DFT results

formula; case; theory; remark; energy cost of removing a neutral H2O group with both fragment and surface held rigid [eV]
amorphous HfO2 with 6.7 OH per nm², then modified (added HF: 6.7 per nm²); recoil ejection of H2O from the surface, kick along the outward normal to the group H2O as a whole, which has no covalent bonds to the surface and whose H is outermost, 1.19 nm² cell at 0 K; PBEsol on r2SCAN geometries; "not checked against measurements; a learned potential made the glass"; 1.13